Computed values

[PET-OMat-S (machine-learned potential)] Fe3Co2Ni [Cmmm, no. 65]: volume = 11.4 Å³/atom
[r²SCAN] ScCu2InO4 [C2/m, no. 12], uniaxially strained by -0.75% along [001]: mean electron mass = 0.53 m_e
[vdW-DF-cx] LiSbTe2 [P-3m1, no. 164], uniaxially strained by -3% along [0001]: energy relative to the unstrained cell = 3.534 meV/atom, uniaxial stress, positive in tension = -1.261 GPa
[rVV10] ordered Sn0.5Ge0.5S [Pmc2_1, no. 26]: lowest optical phonon at the zone centre (negative if imaginary) = 38.79 cm⁻¹
[SevenNet-l3i5 (machine-learned potential)] PbCdS2 [P3m1]: volume = 30.9 Å³/atom
[PET-OMat-S (machine-learned potential)] Ru2Co2Cu3Al7 [P4mm], +2.4% biaxial strain in the (001) plane, other dimensions held: energy relative to the unstrained cell = 14.05 meV/atom, mean in-plane stress, positive in tension = 6.941 GPa
[SevenNet-l3i5 (machine-learned potential)] LiAu3O2 [R-3m, no. 166]: energy of formation = -0.47 eV/atom
[mBJ] Ruddlesden-Popper strontium orthostannate [I4/mmm, no. 139], +1.6% equibiaxial strain in (110), other strain components zero: mean electron mass = 0.44 m_e